DFT results

tricarbonyl(1,3-cyclohexadiene)ruthenium adsorbed on bare Cu2O(111), coverage 0.81 per nm², intact
functional: r²SCAN+rVV10
remark: a bond of the surface opens
shortest Ru-Cu bond length between adsorbate and surface: 2.69 Å
shortest C-Cu bond length between adsorbate and surface: 1.98 Å
shortest O-Cu bond length between adsorbate and surface: 1.85 Å
shortest C-O bond length between adsorbate and surface: 1.32 Å
largest Δr(Ru–C) upon adsorption: 0.279 Å
largest Δr(C–O) upon adsorption: 0.143 Å